Calculated properties

ωB97M-V//ωB97X-D3(BJ) gives dissociative attachment (e + Al(NH2) → NH2⁻ + Al, gas phase) (remark: not checked against measurements) a 0 K thermochemical threshold energy of 3.77 eV. ωB97M-V//ωB97X-D3(BJ) predicts that the gas-phase ion-pair formation e⁻ + Ni(CO)3(SMe2) → Ni(CO)2(SMe2)⁻ + CO⁺ + e⁻ (remark: not checked against measurements; the double hybrid and the other functionals disagree) has a 0 K thermochemical threshold energy of 15.11 eV. PBE0-D3(BJ)//ωB97X-D3(BJ) gives electron attachment to an isolated AsH2(CF3) molecule with dissociation into neutral AsH2 and the CF3⁻ anion (remark: not checked against measurements) a 0 K thermochemical threshold energy of 1.10 eV. ωB97M-V//ωB97X-D3(BJ) predicts that the IrH2 + Cl⁺ + 2e⁻ channel in the electron ionization of gas-phase IrH2Cl (remark: not checked against measurements) has a 0 K thermochemical threshold energy of 16.40 eV. CCSD(T)//ωB97X-D3(BJ) gives the gas-phase dissociative ionization e⁻ + AlF3(SMe2) → AlF2(SMe2)⁺ + F + 2 e⁻ (remark: not checked against measurements) a 0 K thermochemical threshold energy of 13.19 eV. r²SCAN-D4//ωB97X-D3(BJ) gives the gas-phase dissociative ionization e⁻ + SiMe2(OSiH3) → SiMe(OSiH3) + CH3⁺ + 2 e⁻ (remark: not checked against measurements) a 0 K thermochemical threshold energy of 12.58 eV. B2GP-PLYP-D3(BJ)//ωB97X-D3(BJ) gives the gas-phase dissociative electron attachment e⁻ + Ga(OEt)2 → Ga(OEt) + OEt⁻ (remark: not checked against measurements) a 0 K thermochemical threshold energy of -0.03 eV. ωB97M-V//ωB97X-D3(BJ) predicts that the gas-phase dissociative electron attachment e⁻ + TiCl2I → TiClI⁻ + Cl (remark: not checked against measurements; a ground state's spin is unsure) has a 0 K thermochemical threshold energy of 2.84 eV. CCSD(T)//ωB97X-D3(BJ) gives the ScI2⁺ + OH + 2e⁻ channel in electron ionization of gas-phase ScI2(OH) (remark: not checked against measurements) a 0 K thermochemical threshold energy of 12.61 eV. ωB97M-V//ωB97X-D3(BJ) gives the gas-phase dissociative ionization e⁻ + Ga(C5Me5)Me2 → Ga(C5Me5)Me⁺ + CH3 + 2 e⁻ (remark: not checked against measurements) a 0 K thermochemical threshold energy of 7.86 eV. B2GP-PLYP-D3(BJ)//ωB97X-D3(BJ) predicts that the gas-phase ion-pair formation e⁻ + Al(MeCp)Me2 → Al(MeCp)Me⁺ + CH3⁻ + e⁻ (remark: not checked against measurements) has a 0 K thermochemical threshold energy of 8.18 eV. PBE0-D3(BJ)//ωB97X-D3(BJ) gives the electron-attachment-induced fragmentation of vapor-phase PH(NH2) into P(NH2)⁻ and neutral H (remark: not checked against measurements; a structure keeps a stray imaginary mode) a 0 K thermochemical threshold energy of 2.64 eV. ωB97M-V//ωB97X-D3(BJ) predicts that electron-impact cracking of HfCl4(C2H4) gas to HfCl3(C2H4)⁺ + Cl + 2e⁻ (remark: not checked against measurements) has a 0 K thermochemical threshold energy of 11.26 eV. B2GP-PLYP-D3(BJ)//ωB97X-D3(BJ) gives the gas-phase dissociative ionization e⁻ + ZnCl2(OH2) → ZnCl(OH2)⁺ + Cl + 2 e⁻ (remark: not checked against measurements) a 0 K thermochemical threshold energy of 11.23 eV. PBE0-D3(BJ)//ωB97X-D3(BJ) predicts that the gas-phase dissociative ionization e⁻ + GaH2(NMe2) → GaH2⁺ + NMe2 + 2 e⁻ (remark: not checked against measurements) has a 0 K thermochemical threshold energy of 10.33 eV. PBE0-D3(BJ)//ωB97X-D3(BJ) gives the gas-phase dissociative ionization e⁻ + SnH2(NH3) → SnH(NH3)⁺ + H + 2 e⁻ (remark: not checked against measurements) a 0 K thermochemical threshold energy of 8.79 eV. r²SCAN-D4//ωB97X-D3(BJ) gives the gas-phase dissociative ionization e⁻ + LaCl2(NHMe) → LaCl(NHMe)⁺ + Cl + 2 e⁻ (remark: not checked against measurements) a 0 K thermochemical threshold energy of 10.61 eV. B2GP-PLYP-D3(BJ)//ωB97X-D3(BJ) predicts that dissociative electron attachment to gas-phase CH2FO yielding F⁻ and HCHO (parent molecule: fluoromethoxy radical) (remark: not checked against measurements) has a 0 K thermochemical threshold energy of -1.59 eV. ωB97M-V//ωB97X-D3(BJ) gives dissociative electron attachment to gas-phase NbI3 yielding I⁻ and NbI2 (remark: not checked against measurements) a 0 K thermochemical threshold energy of -0.10 eV. r²SCAN-D4//ωB97X-D3(BJ) gives the gas-phase dissociative ionization e⁻ + ZnH(OMe) → Zn(OMe) + H⁺ + 2 e⁻ (remark: not checked against measurements) a 0 K thermochemical threshold energy of 16.96 eV. r²SCAN-D4//ωB97X-D3(BJ) gives electron-impact cracking of PH2F gas to PHF⁺ + H + 2e⁻ (remark: not checked against measurements) a 0 K thermochemical threshold energy of 12.79 eV. r²SCAN-D4//ωB97X-D3(BJ) gives the gas-phase dissociative electron attachment e⁻ + GeF4(PMe3) → GeF4⁻ + PMe3 (remark: not checked against measurements) a 0 K thermochemical threshold energy of -0.57 eV. r²SCAN-D4//ωB97X-D3(BJ) gives the gas-phase dissociative electron attachment e⁻ + AlCl2(NSi2H6) → AlCl2⁻ + NSi2H6 (remark: not checked against measurements) a 0 K thermochemical threshold energy of 2.39 eV. PBE0-D3(BJ)//ωB97X-D3(BJ) predicts that the MoO2Cl + H⁺ + 2e⁻ channel in the electron ionization of gas-phase MoO2HCl (remark: not checked against measurements) has a 0 K thermochemical threshold energy of 16.50 eV.